DFT results

InGa5Se6 in Cm, ultrathin sheet, 1L nanosheet | PET-OMat-S+D3(BJ) (machine-learned potential) | formation energy per atom -0.48 eV per atom
GeBiSbTe4 in R3m, neutral Bi-on-Sb antisite, 28-atom cell | r²SCAN | calculated widest gap in the density of states around E_F 0.416 eV | calculated energy gap between occupied and unoccupied states 0.416 eV [observed: undoped GeBiSbTe4 (trigonal, R-3m): band gap 0.2 eV]
NiCu6 in C2/m | GGA-PBE | unit cell dimension a 8.450 angstrom | lattice parameter b 2.557 angstrom | unit-cell edge length c 7.625 angstrom | crystal density 8.912 g cm⁻³ | average nearest-neighbor distance 2.529 angstrom | ∠(a, c) of the conventional cell 95.60 °
BaZnAsF in P4/nmm, neutral Zn vacancy, 32-atom cell | GGA-PBEsol (remark: doubtful: the moment doesn't fit the electron count, so bands are partly filled on this k-mesh) | M_tot per cell 0.667 Bohr magnetons | maximum atom-resolved spin moment 0.068 Bohr magnetons
Mg3ZnSe2S2 in P4/mmm | GGA-PBEsol (remark: doubtful) | DOS near E_F (about ±0.4 eV) 0.047 states/eV per atom
Zn4Te3S in P-43m | GLLB-SC | calculated E_gap 1.70 eV
wurtzite zinc sulfide | LDA (remark: doubtful: it includes the strain energy of another functional's geometry) | formation energy per atom -0.88 eV per atom [observed: ZnS (phase not stated): formation enthalpy -48.5 kcal/mol (298 K)]
AgAlCl4 in C2/m | LDA (remark: doubtful: it includes the strain energy of another functional's geometry) | formation energy per atom -1.29 eV per atom